First-principles data

RaMnI4 [I41/amd, No. 141] | r²SCAN+U+rVV10 | mean Bader charge on radium atoms 1.56 e | mean Bader charge on manganese atoms 1.18 e | mean Bader charge on iodine atoms -0.69 e
Fe2Rh3Pt3 [Pmmm, No. 47] | DFT (r2SCAN) | mean Bader charge on iron atoms 0.93 e | mean Bader charge on rhodium atoms -0.11 e | mean Bader charge on platinum atoms -0.51 e
Sc2PdSi3 [P6/mmm, No. 191] | DFT (r2SCAN) | mean Bader charge on scandium atoms 1.60 e | mean Bader charge on palladium atoms -1.54 e | mean Bader charge on silicon atoms -0.55 e
YPdPtAg [Pmmm] | DFT (r2SCAN) | mean Bader charge on yttrium atoms 1.77 e | mean Bader charge on palladium atoms -0.54 e | mean Bader charge on platinum atoms -1.05 e | mean Bader charge on silver atoms -0.18 e
NiPdPtSn [P4/nmm, No. 129] | DFT (r2SCAN) | mean Bader charge on nickel atoms 0.07 e | mean Bader charge on palladium atoms -0.22 e | mean Bader charge on platinum atoms -0.72 e | mean Bader charge on tin atoms 0.86 e
Zn2GeSiAs4 [I-4] | DFT (r2SCAN) | mean Bader charge on zinc atoms 0.58 e | mean Bader charge on germanium atoms 0.53 e | mean Bader charge on silicon atoms 1.30 e | mean Bader charge on arsenic atoms -0.75 e
ZrNiRhZn [I-4m2, No. 119] | DFT (r2SCAN) | mean Bader charge on zirconium atoms 1.62 e | mean Bader charge on nickel atoms -0.55 e | mean Bader charge on rhodium atoms -1.12 e | mean Bader charge on zinc atoms 0.04 e
Rb3Bi2Cl6F3 [P-3m1, No. 164] | r²SCAN+rVV10 | mean Bader charge on rubidium atoms 0.89 e | mean Bader charge on bismuth atoms 1.91 e | mean Bader charge on chlorine atoms -0.68 e | mean Bader charge on fluorine atoms -0.81 e
LaFe4Si4 [I4/m, No. 87] | DFT (r2SCAN) | mean Bader charge on lanthanum atoms 1.50 e | mean Bader charge on iron atoms -0.13 e | mean Bader charge on silicon atoms -0.25 e
Ba2AgAu3Zn4 [P-4m2, No. 115] | DFT (r2SCAN) | mean Bader charge on barium atoms 1.32 e | mean Bader charge on silver atoms -0.43 e | mean Bader charge on gold atoms -1.02 e | mean Bader charge on zinc atoms 0.22 e
Ba3Mg9Zn2 [Immm] | DFT (r2SCAN) | mean Bader charge on barium atoms 1.07 e | mean Bader charge on magnesium atoms 0.27 e | mean Bader charge on zinc atoms -2.82 e
CH14CoN11O7 [I41md, No. 109] | r²SCAN+rVV10 | mean Bader charge on cobalt atoms 1.29 e | mean Bader charge on carbon atoms 1.42 e | mean Bader charge on oxygen atoms -0.64 e | mean Bader charge on nitrogen atoms -0.44 e | mean Bader charge on hydrogen atoms 0.47 e
Sr3PdIn2 [Pnma, No. 62] | DFT (r2SCAN) | mean Bader charge on strontium atoms 1.30 e | mean Bader charge on palladium atoms -1.35 e | mean Bader charge on indium atoms -1.27 e
PdZn4 [Cmmm, No. 65] | DFT (r2SCAN) | mean Bader charge on palladium atoms -0.54 e | mean Bader charge on zinc atoms 0.13 e
SrF4 [C2/m, No. 12] | DFT (r2SCAN) | mean Bader charge on strontium atoms 1.75 e | mean Bader charge on fluorine atoms -0.44 e
CuAlOSe [P4/nmm, No. 129] | DFT (r2SCAN) | mean Bader charge on copper atoms 0.35 e | mean Bader charge on aluminum atoms 2.37 e | mean Bader charge on oxygen atoms -1.77 e | mean Bader charge on selenium atoms -0.95 e
AuTeBr [P21/c, No. 14] | r²SCAN+rVV10 | mean Bader charge on gold atoms -0.03 e | mean Bader charge on tellurium atoms 0.44 e | mean Bader charge on bromine atoms -0.41 e
La2Au6In [P-3m1, No. 164] | DFT (r2SCAN) | mean Bader charge on lanthanum atoms 1.72 e | mean Bader charge on gold atoms -0.68 e | mean Bader charge on indium atoms 0.61 e
Fr2BiF6 [P-3m1, No. 164] | DFT (r2SCAN) | mean Bader charge on francium atoms 0.95 e | mean Bader charge on bismuth atoms 2.51 e | mean Bader charge on fluorine atoms -0.74 e
YMg14Al [Amm2] | DFT (r2SCAN) | mean Bader charge on aluminum atoms -3.14 e
ScZr2Ag [Cm, No. 8] | DFT (r2SCAN) | mean Bader charge on scandium atoms 1.23 e | mean Bader charge on zirconium atoms 0.13 e | mean Bader charge on silver atoms -1.48 e
Ba4Ag3Zn [Pmm2, No. 25] | DFT (r2SCAN) | mean Bader charge on barium atoms 1.07 e | mean Bader charge on silver atoms -1.12 e | mean Bader charge on zinc atoms -0.92 e
YCrB4 [Pbam, No. 55] | DFT (r2SCAN) | mean Bader charge on yttrium atoms 1.76 e | mean Bader charge on chromium atoms 0.89 e | mean Bader charge on boron atoms -0.66 e
Ba2IrNSe [P4/mmm, No. 123] | r²SCAN+rVV10 | mean Bader charge on barium atoms 1.39 e | mean Bader charge on iridium atoms -0.13 e | mean Bader charge on nitrogen atoms -1.28 e | mean Bader charge on selenium atoms -1.37 e
RhPd3As2 [Ibam, No. 72] | DFT (r2SCAN) | mean Bader charge on rhodium atoms -0.14 e | mean Bader charge on palladium atoms -0.03 e | mean Bader charge on arsenic atoms 0.12 e
ordered Na1.5Li0.5PbO3 [C2/m, No. 12] | DFT (r2SCAN) | mean Bader charge on sodium atoms 0.87 e | mean Bader charge on lithium atoms 0.91 e | mean Bader charge on lead atoms 2.04 e | mean Bader charge on oxygen atoms -1.27 e
CsSb4O6Br [P6/mmm, No. 191] | r²SCAN+rVV10 | mean Bader charge on cesium atoms 0.91 e | mean Bader charge on antimony atoms 1.85 e | mean Bader charge on oxygen atoms -1.26 e | mean Bader charge on bromine atoms -0.76 e
NaTiF4 [Pbcn, No. 60] | r²SCAN+U | mean Bader charge on sodium atoms 0.91 e | mean Bader charge on titanium atoms 2.21 e | mean Bader charge on fluorine atoms -0.78 e
Sr2PtZn3Ge4 [P-4m2, No. 115] | DFT (r2SCAN) | mean Bader charge on strontium atoms 1.39 e | mean Bader charge on platinum atoms -1.05 e | mean Bader charge on zinc atoms 0.05 e | mean Bader charge on germanium atoms -0.47 e
Ra2YbSnO6 [Fm-3m, No. 225] | DFT (r2SCAN) | mean Bader charge on radium atoms 1.62 e | mean Bader charge on ytterbium atoms 2.21 e | mean Bader charge on tin atoms 2.53 e | mean Bader charge on oxygen atoms -1.33 e
Ca3Ag8 [Im-3m, No. 229] | DFT (r2SCAN) | mean Bader charge on calcium atoms 1.33 e | mean Bader charge on silver atoms -0.46 e
YNb2O5N [P1, No. 1] | DFT (r2SCAN) | mean Bader charge on yttrium atoms 2.28 e | mean Bader charge on niobium atoms 2.75 e | mean Bader charge on oxygen atoms -1.26 e | mean Bader charge on nitrogen atoms -1.47 e